First-principles data

Q: What does PBEsol+SOC give for tetragonal FeNi4Zn2Sn (P4/mmm) (remark: not the ground state)?
A: The density of states within about 0.2 eV of the Fermi level is 0.750 states/eV per atom, the largest spin moment on one atom is 2.779 μB and the largest orbital moment on one atom, in size is 0.080 μB.